Formula & System & Method & Result \\
\hline
first transition state in the aqueous cleavage of the Si-N bond of Si(OH)3-N(SiH3)2 (a cluster model of silicon nitride) by OH⁻ with N(CH3)4⁺ & 3 further explicit waters, etchant at 1 mol/L, its parts already together, associative path; at this point: Si-O forms & ωB97M-V/SMD//B3LYP-D4 & Si-N Wiberg bond order (bond to the leaving group) 0.66; IAO charge on the central Si atom 1.82 e; IAO charge q(N) of the leaving atom -1.33 e; Wiberg bond order (WBO) of the forming silicon–oxygen bond 0.21 \\
first transition state for Si–N bond cleavage in Si(OH)$_3$-NHSi(CH$_3$)$_3$ (SiCN cluster model) by H$_3$PO$_4$ in water & 3 further explicit waters, etchant at 1 mol/L, associative path; at this point: Si-O forms & ωB97M-V/SMD//B3LYP-D4 & Si-N Wiberg bond order (bond to the leaving group) 0.53; IAO charge on the central Si atom 1.87 e; IAO charge q(N) of the leaving atom -0.93 e; Wiberg bond order (WBO) of the forming silicon–oxygen bond 0.20 \\
second intermediate species in Si–N bond rupture via HF attack on Si(NH$_2$)$_2$(OH)-NH$_2$ (a molecular model of silicon nitride) in water & 3 further explicit waters, etchant at 1 mol/L, associative path; at this point: adduct & ωB97M-V/SMD//B3LYP-D4 & Si-N Wiberg bond order (bond to the leaving group) 0.42; IAO charge on the central Si atom 1.82 e; IAO charge q(N) of the leaving atom -0.78 e; bond order (Wiberg) of the new Si–F linkage 0.49 \\
the sixth transition state in the aqueous cleavage of the Si-N bond of Si(NHSiH3)2F-NHSiH3 (a cluster model of silicon nitride) by HF with H3O⁺ & 3 further explicit waters, etchant at 1 mol/L, its parts already together, associative path; at this point: Si-N breaks & ωB97M-V/SMD//B3LYP-D4 & Si-N Wiberg bond order (bond to the leaving group) 0.05; IAO charge on the central Si atom 1.91 e; IAO charge q(N) of the leaving atom -1.02 e \\
first intermediate in the aqueous cleavage of the Si-N bond of Si(NH2)2-NH in the ring Si(NH2)2NH(SiH2NH) (a cluster model of silicon nitride) by water & 3 further explicit waters, in pure water, associative path; at this point: adduct & ωB97M-V/SMD//B3LYP-D4 & Si-N Wiberg bond order (bond to the leaving group) 0.57; IAO charge on the central Si atom 1.71 e; IAO charge q(N) of the leaving atom -1.17 e; bond order (Wiberg) of the new Si–O linkage 0.70 \\
TS1 of Si(NHSiH$_3$)$_3$-NH$_2$ + H2O (silicon nitride cluster model, Si–N cleavage, H$_2$SO$_4$-assisted, aq.) & 3 further explicit waters, etchant at 1 mol/L, its parts already together, associative path; at this point: Si-O forms & ωB97M-V/SMD//B3LYP-D4 & Si-N Wiberg bond order (bond to the leaving group) 0.50; IAO charge on the central Si atom 1.72 e; IAO charge q(N) of the leaving atom -0.76 e; Wiberg bond order (WBO) of the forming silicon–oxygen bond 0.18 \\
Si(NH$_2$)$_3$-NHSiH$_3$ cluster model of silicon nitride at the third transition state of Si–N cleavage by OH⁻(aq) & 3 further explicit waters, etchant at 1 mol/L, associative path; at this point: Si-N breaks & ωB97M-V/SMD//B3LYP-D4 & Si-N Wiberg bond order (bond to the leaving group) 0.19; IAO charge on the central Si atom 1.75 e; IAO charge q(N) of the leaving atom -1.00 e \\
third intermediate in the aqueous cleavage of the Si-N bond of SiF3-NHSiH3 (a cluster model of silicon nitride) by water (helped by NH3) & 3 further explicit waters, etchant at 1 mol/L, associative path; at this point: adduct & ωB97M-V/SMD//B3LYP-D4 & Si-N Wiberg bond order (bond to the leaving group) 0.44; IAO charge on the central Si atom 1.99 e; IAO charge q(N) of the leaving atom -0.95 e; bond order (Wiberg) of the new Si–O linkage 0.78 \\